{"formula": "BN", "sg": "F-43m", "case": "(100) surface, 18.0 Å slab, with a stepped cut in a cell of 5.11 × 5.11 Å, for the outermost B atom", "xc": "r2SCAN meta-GGA", "remark": "may depend on the slab's thickness", "Bader charge [e]": 2.23, "d_min(B-N) [Å]": 1.416}
{"formula": "indium phosphide (InP)", "sg": "F-43m", "case": "(100) surface, 20.7 Å slab with stepped termination, surface cell a = 5.91 Å, b = 5.91 Å, outermost In site", "xc": "r2SCAN meta-GGA", "remark": "the clean faces are a reconstruction, which may need heat to form; may depend on the slab's thickness", "Bader charge [e]": 0.71, "d_min(In-P) [Å]": 2.385}
{"formula": "hafnium silicide (HfSi2)", "sg": "Cmcm", "case": "(110) surface, C49, cell axes c < a < b, slab thickness 17.7 Å, cut between planes separated by 0.70 Å leaving Si outermost on both sides, surface reconstructed in 3.64 × 15.05 Å, Si atom 1.45 Å under the top atom of one face", "xc": "r2SCAN meta-GGA", "remark": "r2SCAN probably overstates the clean faces' magnetism; may depend on the slab's thickness; the slab may have begun to change phase, so it may depend on the thickness", "Bader charge [e]": -0.59, "nearest-neighbour Si-Si distance [Å]": 2.366, "on-site magnetic moment m [Bohr magnetons]": 0.00}
{"formula": "lithium fluoride (LiF)", "sg": "Fm-3m", "case": "(211) surface, 15.5 Å slab cut with a step profile, in-plane cell lengths 5.64 and 6.91 Å, F lying 1.48 Å inward of the outermost atom", "xc": "r2SCAN meta-GGA", "remark": "the clean faces are a reconstruction, which may need heat to form", "Bader charge [e]": -0.91, "d_min(F-Li) [Å]": 1.891}